DFT results

Ge3Ti5 in No. 193, substitutional Na on the Ti site (Na_Ti) (8-fold site), substituted fraction x = 1/20
functional: TM
density of states within about 0.4 eV of the Fermi energy: 0.752 states/eV per atom

GePt2Si2 in No. 2, neutral Si-site vacancy (V_Si) (5-fold site), periodic cell with 30 atoms
functional: HSE
density of states within about 0.4 eV of the Fermi energy: 0.267 states/eV per atom

Nb2Te in No. 129
functional: rev-vdW-DF2
density of states within about 0.4 eV of the Fermi energy: 0.679 states/eV per atom

Pd7Sn in No. 225, substitutional Sb on the Sn site (Sb_Sn), substituted fraction x = 1/4
functional: r²SCAN
density of states within about 0.4 eV of the Fermi energy: 1.076 states/eV per atom

As4W in No. 15
functional: r²SCAN
density of states within about 0.4 eV of the Fermi energy: 0.242 states/eV per atom

Nb3WAl2C2 in P3m1, neutral Al vacancy (next to 6 Al and 6 Nb), 32-atom cell
functional: r²SCAN
density of states within about 0.4 eV of the Fermi energy: 0.436 states/eV per atom

Sb3Ti5 in No. 193
functional: GGA-PBEsol
density of states within about 0.4 eV of the Fermi energy: 1.008 states/eV per atom
spin polarization ratio near the Fermi energy: 4.78 %
largest atomic spin magnetic moment: 0.223 μB

Li2WF6 in P-31m
functional: r2SCAN+rVV10
density of states within about 0.4 eV of the Fermi energy: 0.896 states/eV per atom

RuRh5Al6 in Immm
functional: r2SCAN+SOC
density of states within about 0.4 eV of the Fermi energy: 0.163 states/eV per atom

Ta2PdC in R-3m, neutral Ta vacancy, 28-atom cell
functional: r²SCAN
density of states within about 0.4 eV of the Fermi energy: 0.495 states/eV per atom

Ca2FeN2 in No. 12
functional: MS0
remark: not the ground state
density of states within about 0.4 eV of the Fermi energy: 0.192 states/eV per atom
spin polarization ratio near the Fermi energy: -17.22 %
largest atomic spin magnetic moment: 1.668 μB

LTO lanthanum copper oxide, substitutional Co on the Cu site (Co_Cu), substituted fraction x = 1/4
functional: LDA
density of states within about 0.4 eV of the Fermi energy: 0.248 states/eV per atom
total spin magnetic moment of the cell: 0.000 μB
largest atomic spin magnetic moment: 0.000 μB

Ta19VMo12 in I4mm
functional: GGA-PBEsol
density of states within about 0.4 eV of the Fermi energy: 0.882 states/eV per atom

Ba3Ga2Si2 in No. 71, neutral Ga-site vacancy (V_Ga), periodic cell with 35 atoms
functional: r²SCAN
density of states within about 0.4 eV of the Fermi energy: 0.453 states/eV per atom

Ge3La2Pt in No. 25, substitutional K on the La site (K_La) (next to 8 Ge and 4 Pt), substituted fraction x = 1/8
functional: WC
density of states within about 0.4 eV of the Fermi energy: 0.459 states/eV per atom

Pt9ScSn2 in No. 123
functional: r2SCAN+SOC
density of states within about 0.4 eV of the Fermi energy: 0.433 states/eV per atom